Computed values

## structural model 2 of SiO2 on (001)-oriented Si, Si atom (bonded to 3 O at 1.60 to 1.77 Å and 1 Si at 2.35 Å; 2.5 Å from the defect's centre; 0.6 Å into the amorphous SiO2 from the interface) at a Si dangling bond (backed by three O) (charge +1; 1.5 Å into the amorphous SiO2 from the interface) in a stack
r2SCAN ΔSCF on HSE06 geometries results
remark: atoms' shifts narrowly missed their lab check; one small model of the interface; the frozen core made Si's shifts 12% too large in test molecules; includes this model's interface dipole
Si 2p core-level binding-energy shift ΔEB from the average peak position inside the pristine silicon: 3.81 eV